crystal & case & method & remark & result \\
\hline
hydrogen-passivated Si(110) surface with one H per outermost Si atom & Xe atom (no bond to the surface) of reacted XeF2 (split into Xe (with no bond to the surface) and 2 × F (on Si)), adsorbate coverage of 0.80 per nm² & r²SCAN ΔSCF on r²SCAN+rVV10 geometries & not checked against measurements; other products may be lower & ΔBE(Xe 3d5/2) vs. gas-phase XeF$_{2}$ (reference Xe bonded to 2 F) -4.55 eV; ΔBE_initial(Xe 3d5/2) vs. Xe bonded to 2 F in XeF$_{2}$(g) -3.53 eV; screening term in ΔE$_{B}$(Xe 3d5/2) relative to Xe bound to 2 F in XeF$_{2}$(g) -1.02 eV \\
clean (0001) surface of cobalt & Xe atom (no bond to the surface) of reacted XeF2 (split into Xe (with no bond to the surface) and 2 × F (on Co)), adsorbate coverage of 1.19 per nm² & PBEsol ΔSCF on r²SCAN+rVV10 geometries & not checked against measurements; other products may be lower & xenon 3d5/2 core-electron binding energy shift (ΔCEBE) from Xe bonded to 2 F in gaseous XeF$_{2}$, after addition of the work function of the surface without adsorbate -4.47 eV \\
Mo(110), with half a layer of O in threefold hollows (2×1) & Xe atom (no bond to the surface) of reacted XeF2 (split into Xe (with no bond to the surface) and 2 × F (on Mo)), coverage 0.89 per nm² & RPBE ΔSCF on r²SCAN+rVV10 geometries & not checked against measurements; other products may be lower & xenon 3d5/2 core-electron binding energy shift (ΔCEBE) from Xe bonded to 2 F in gaseous XeF$_{2}$, after addition of the work function of the surface without adsorbate -4.60 eV \\
a-Si$_{3}$N$_{4}$ with 4.3 NH$_{2}$/nm² and 4.3 NH/nm² & Xe atom (no bond to the surface) of reacted XeF2 (split into Xe (with no bond to the surface) and 2 × F (on Si)), adsorbate coverage of 0.86 per nm² & r²SCAN ΔSCF on r²SCAN+rVV10 geometries & not checked against measurements; one small patch, and a learned potential made the glass; the surface is metastable, as it has a lower form; other products may be lower & ΔBE(Xe 3d5/2) vs. gas-phase XeF$_{2}$ (reference Xe bonded to 2 F) -4.52 eV; ΔBE_initial(Xe 3d5/2) vs. Xe bonded to 2 F in XeF$_{2}$(g) -3.80 eV; screening term in ΔE$_{B}$(Xe 3d5/2) relative to Xe bound to 2 F in XeF$_{2}$(g) -0.72 eV \\
AlN(0001) with NH$_{2}$ (θ = 3/4) and NH$_{3}$ (θ = 1/4) coadsorbed on separate top-layer Al atoms & Xe atom (no bond to the surface) of reacted XeF2 (split into Xe (with no bond to the surface), F (with no bond to the surface) and F (on Al)), adsorbate coverage of 1.00 per nm² & PBEsol ΔSCF on r²SCAN+rVV10 geometries & not checked against measurements; the slab has an unscreened polarization field; other products may be lower & ΔBE(Xe 3d5/2) vs. gas-phase XeF$_{2}$ (reference Xe bonded to 2 F) -4.83 eV \\
a-SiO$_{2}$ with OH coverage of 4.1 nm⁻² & Xe atom (in FXe; bonded to F, and to O of the surface) of reacted XeF2 (split into FXe (on O) and F (on Si)), adsorbate coverage of 0.69 per nm² & r²SCAN ΔSCF on r²SCAN+rVV10 geometries & not checked against measurements; one small patch, and a learned potential made the glass; the surface is metastable, as it has a lower form; other products may be lower; less sure, as electrons probably drifted into a level that the hole pulls down & ΔBE(Xe 3d5/2) vs. gas-phase XeF$_{2}$ (reference Xe bonded to 2 F) -1.36 eV; screening term in ΔE$_{B}$(Xe 3d5/2) relative to Xe bound to 2 F in XeF$_{2}$(g) -1.28 eV \\
hydroxylated monoclinic ZrO$_{2}$ ($\bar{1}$11) facet with 4.5 μ-OH groups per nm² & Xe atom (no bond to the surface) of reacted XeF2 (split into Xe (with no bond to the surface) and 2 × F (on Zr)), adsorbate coverage of 0.75 per nm² & r²SCAN ΔSCF on r²SCAN+rVV10 geometries & not checked against measurements; other products may be lower & ΔBE(Xe 3d5/2) vs. gas-phase XeF$_{2}$ (reference Xe bonded to 2 F) -4.50 eV; ΔBE_initial(Xe 3d5/2) vs. Xe bonded to 2 F in XeF$_{2}$(g) -3.64 eV; screening term in ΔE$_{B}$(Xe 3d5/2) relative to Xe bound to 2 F in XeF$_{2}$(g) -0.86 eV \\
bare cubic TaN(100), distorted & Xe atom (bonded to Ta of the surface) of reacted XeF2 (split into Xe (on Ta) and 2 × F (on Ta)), coverage 0.65 per nm² & RPBE ΔSCF on r²SCAN+rVV10 geometries & not checked against measurements; the thin slab distorts; the surface is metastable, as it has a lower form; the slab is probably too thin, so it may be 0.4 eV off; other products may be lower & xenon 3d5/2 core-electron binding energy shift (ΔCEBE) from Xe bonded to 2 F in gaseous XeF$_{2}$, after addition of the work function of the surface without adsorbate -4.92 eV \\